WIr7 (space group Fm-3m, cubic) | PBEsol | formation energy from the elements -0.14 eV per atom